First-principles data

Within r²SCAN + SOC + Boltzmann transport with a constant mean free path, BaPdSi (space group P213) (r2SCAN structure) (remark: the same calculation in r2SCAN missed its lab check) is found to have an ordinary weak-field Hall coefficient at 295 K (negative if electron-like) of 14.9 ×10⁻¹⁰ m³/C.
Within HSE06 + Boltzmann transport with a constant mean free path, rock-salt tantalum(IV) carbide (space group Fm-3m, #225) (at the r2SCAN equilibrium geometry) (remark: the same calculation in r2SCAN missed its lab check) is found to have an apparent carrier density from the size of the mean Hall coefficient at 295 K of 6.38 ×10²² cm⁻³ and a Hall mobility at 295 K per nm of mean free path of 1.40 cm²/(V s).